Crystal & Space group & System & Functional & Remark & Result \\
\hline
ceria (cerium(IV) oxide) & Fm$\bar{3}$m, cubic & rhenium substituting for cerium (ReCe) & r²SCAN & the spin is unsure; this charge state isn't settled & on-site magnetic moment of Re in the +2 charge state, integrated over the PAW sphere 0.61 μ_B; on-site magnetic moment of Re in the +1 charge state, integrated over the PAW sphere 1.22 μ_B \\
MgZn$_{3}$Se$_{4}$ & P$\bar{4}$3m, cubic & rhenium substituting for zinc (ReZn), chemically ordered alloy & r²SCAN & the spin is unsure & on-site magnetic moment of Re in the -1 charge state, integrated over the PAW sphere 3.19 μ_B \\